crystal & symmetry & method & theoretical band gap [eV] \\
\hline
Ir3Co13 & Cmm2 & r2SCAN meta-GGA & 0.00 \\